Crystal & Theory & Transition-state Ta–N bond length for the bond being broken [Å] & Transition-state imaginary-mode wavenumber with immobile slab atoms, sign dropped [cm-1] & Bader charge on the adsorbate in the transition state (net) [e] & ZPE correction to the forward barrier [eV] \\
\hline
reaction TaH3(NH3)Cp2* → TaH3Cp2* + NH3* on N-terminated ε-TaN(10-11) & rev-vdW-DF2 & 2.86 & 177 & -0.76 & -0.06 \\